Computed values

Q: What does PET-OMat-S (machine-learned potential) give for tetragonal ordered CuIn0.5Ga0.5Te2 [I-42m, tetragonal]?
A: The energy of formation is -0.28 eV/atom.

Q: What does AM05 give for Cu2YMnSe4 [I-42m]?
A: The net moment is 0.50 μB/atom.